Crystal & Symmetry & Functional & Result \\
\hline
CaWSbO6 & C2/c & r2SCAN+U & electron mass (along a) 1.6 m_e; electron mass (along b) 3.4 m_e; electron mass (normal to the ab plane) 29 m_e \\
C6H14Cl4N4 & Pnnm & r2SCAN+rVV10 & electron mass (along c) 7.2 m_e; electron mass (along b) 17 m_e; electron mass (along a) 26 m_e \\
Li3AlH6 & P21/c & r²SCAN & electron mass (at 24° from [101]) 0.24 m_e; electron mass (along b) 1.5 m_e; electron mass (at 12° from [10−1]) 1.6 m_e \\
LuAl3C3 & P63/mmc & r²SCAN & electron mass (in the ab plane) 0.25 m_e; electron mass (along c) 0.61 m_e \\
Cs2Rb3TlF6 & C2/m & r²SCAN & electron mass (along b) 0.43 m_e; electron mass (at 4° from the normal to the ab plane) 6.6 m_e; electron mass (at 4° from a) 18 m_e \\
Cs2LiScI6 & P-3m1 & r2SCAN+rVV10 & electron mass (in the ab plane) 3.0 m_e; electron mass (along c) 2.6 m_e \\
CsSmGeSe4 & P212121 & r2SCAN+rVV10 & electron mass (along b) 0.42 m_e; electron mass (along a) 2.4 m_e \\
C11H10AgN3O3 & P2/c & r2SCAN+rVV10 & electron mass (at 5° from a) 1.5 m_e; electron mass (along b) 6.7 m_e; electron mass (at 5° from the normal to the ab plane) 6.7 m_e \\
MgVP2O7 & P-1 & r2SCAN+U & electron mass (at 17° from the normal to the ab plane) 0.47 m_e; electron mass (at 5° from b) 0.50 m_e; electron mass (at 18° from a) 0.58 m_e \\
AcMgH5 & Cmcm & r²SCAN & electron mass (along c) 0.35 m_e; electron mass (along a) 0.39 m_e; electron mass (along b) 0.46 m_e \\
Y2PoSe2 & Immm & r2SCAN+rVV10 & electron mass (along a) 0.38 m_e; electron mass (along c) 0.47 m_e; electron mass (along b) 0.74 m_e \\
Ca4AsTe2Cl & P2/m & r2SCAN+rVV10 & electron mass (along b) 0.31 m_e; electron mass (along [101]) 0.32 m_e; electron mass (along [10−1]) 1.1 m_e \\
Pb2RuO5 & I4mm & r2SCAN+rVV10 & electron mass (in the ab plane) 4.9 m_e; electron mass (along c) 4.2 m_e \\
C21H13ClO & P-1 & r2SCAN+rVV10 & electron mass (at 16° from the normal to the bc plane) 1.7 m_e; electron mass (at 14° from b) 3.0 m_e; electron mass (at 8° from the normal to the ab plane) 9.9 m_e \\
Zr6O11 & Pmm2 & r²SCAN & electron mass (along b) 1.1 m_e; electron mass (along a) 1.3 m_e \\
Ge2SiF8 & C2/m & r2SCAN+rVV10 & electron mass (at 8° from c) 0.64 m_e; electron mass (at 8° from the normal to the bc plane) 3.3 m_e; electron mass (along b) 23 m_e \\
NiSc2GeO6 & R3 & r2SCAN+U & electron mass (in the ab plane) 11 m_e; electron mass (along c) 8.2 m_e \\
C10H10Cl4CuN2S & P-1 & r2SCAN+rVV10 & electron mass (at 2° from [110]) 35 m_e \\
Cs2AuICl6 & I4/mmm & r2SCAN+rVV10 & electron mass (in the ab plane) 0.17 m_e; electron mass (along c) 3.3 m_e \\
K2Ti2Se5 & C2/c & r2SCAN+rVV10 & electron mass (along b) 1.1 m_e; electron mass (along [10−1]) 1.4 m_e; electron mass (at 8° from [101]) 3.9 m_e \\
Li3LaTe3 & R-3 & r2SCAN+rVV10 & electron mass (in the ab plane) 0.86 m_e; electron mass (along c) 3.2 m_e \\
NaTmP2O7 & C2 & r²SCAN & electron mass (at 16° from a) 0.48 m_e; electron mass (along b) 0.50 m_e; electron mass (at 16° from the normal to the ab plane) 0.53 m_e \\
Cs2Ag2PbF6 & C2/m & r²SCAN & electron mass (at 9° from the normal to the bc plane) 0.91 m_e; electron mass (at 9° from c) 1.1 m_e; electron mass (along b) 1.3 m_e \\
Rb4Cd3Cl10 & I4/mmm & r2SCAN+rVV10 & electron mass (in the ab plane) 0.32 m_e; electron mass (along c) 2.9 m_e \\